When RhBiSe (space group P2_13) (at a pressure of 3 GPa) is calculated with r²SCAN, the calculated band-gap energy is 0.46 eV.
We ran LDA on HgPbSeTe (space group R3m) (remark: doubtful: the gap is so narrow that the bands may be crossed or inverted) and found that its calculated Eg (direct) is 0.443 eV.
We ran PBE0 on Ag2HgSiS4 (space group Pmn2_1) (-4.5% (001) biaxial strain, out-of-plane dimension fixed) and found that its photon energy at which the absorption coefficient reaches 10 μm⁻¹ is 3.768 eV, its reflectance (589 nm) is 18.59 %, its refractive index at a wavelength of 589 nm is 2.516, its extinction coefficient at 589 nm is 0.000, its refractive index at a wavelength of 193 nm is 2.800 and its extinction coefficient at 193 nm is 1.352.
We ran PBEsol on HfFeCd4 (space group F-43m) (remark: not the ground state) and found that its lowest zone-center optical phonon frequency (negative if imaginary) is -44.88 1/cm.
When T′-type La3Ni2O6 is calculated with r²SCAN, the near-Fermi-level density of states (DOS, window half-width ≈ 0.4 eV) is 0.191 states/eV per atom.
We ran r²SCAN on γ-Bi2Sn2O7 and found that its calculated Eg (direct) is 3.465 eV.
When Ni3Cu3Ga2 (space group Pmmm) is calculated with MACE-MPA-0 (machine-learned potential), the shear modulus (VRH average) is 61.64 GPa, the Hill Young's modulus EH is 162.7 GPa, the Poisson's ratio (Hill) is 0.320, the polycrystalline longitudinal sound velocity is 5.157 km/s, the transverse wave speed cT in a polycrystalline solid is 2.654 km/s and the θD from elastic constants is 386.4 K.
When HfPtGe (space group P6_3mc) is calculated with PBEsol, the calculated band-gap energy is 0.00 eV.
When NiFe3 (space group R-3m) is calculated with PBEsol, the mean atomic volume is 11.0 Å³/atom.
We ran SCAN on RbMgBiCl6 (space group P312) (at a pressure of 4.5 GPa) and found that its median of the energy distribution of optical transitions is 8.876 eV.
When Sr3Ta2TiO9 (space group P-3m1) (ε_[11-20] = -2.4%, uniaxial) is calculated with r²SCAN, the avg. transverse strain εT is 0.720 %.
When CsCl-type CoSi (space group Pm-3m) (ε_biax = -4.5% in the (001) plane) is calculated with LDA, the net magnetization is 0.14 μB/atom.
When Re3Si (space group Fm-3m) is calculated with HISS, the bulk modulus K is 373 GPa.
We ran WC on BaLuTe2F (space group P4/mmm) and found that its shear modulus (VRH average) is 31.24 GPa, its Hill Young's modulus EH is 78.54 GPa, its C11 is 118.2 GPa, its C12 is 26.68 GPa and its C13 is 13.88 GPa.
When HfTa2Te6 (space group C2/m) is calculated with r2SCAN+D3(BJ), the near-Fermi-level density of states (DOS, window half-width ≈ 0.2 eV) is 0.539 states/eV per atom.
When C4H5N3O5 (space group P-1) is calculated with r2SCAN+D4 (remark: doubtful), the hole effective mass (harmonic mean over directions) is 3.509 m₀.
When half-Heusler ErNiSb (ε_biax = -1% in the (110) plane) is calculated with HSE06, the largest atomic spin magnetic moment is 3.015 Bohr magnetons, the strain-induced change in total energy is 2.714 meV per atom and the average in-plane normal stress (+ tensile, − compressive) is -2.147 GPa.
When ordered GaP0.25As0.75 (space group Amm2) is calculated with r²SCAN, the hole effective mass (harmonic mean over directions) is 0.146 m₀.
When LaLuAl2O6 (space group R32) is calculated with LDA, the E_form is -3.64 eV atom⁻¹.
We ran PBEsol on Fe2CrMn (space group Fm-3m) and found that its E_form is 0.09 eV atom⁻¹.
When BaTiSe3 (space group I4/mcm) is calculated with PBEsol, the near-Fermi-level density of states (DOS, window half-width ≈ 0.2 eV) is 0.108 states/eV per atom.
We ran OFR2 on Pd2BiTe (space group P-6m2) and found that its near-Fermi-level density of states (DOS, window half-width ≈ 0.2 eV) is 0.515 states/eV per atom and its average vF is 5.871 10⁵ m/s.
We ran OFR2 on Nb6MnMg (space group Pm-3) (ε_[111] = -1.6%, uniaxial) (remark: doubtful: the average over energy may be far from the value at the Fermi level itself, and can even change the other way) and found that its near-Fermi-level density of states (DOS, window half-width ≈ 0.2 eV) is 0.739 states/eV per atom.
When NbAu6Zn (space group P4/mmm) is calculated with PBEsol, the mean atomic volume is 16.9 Å³/atom.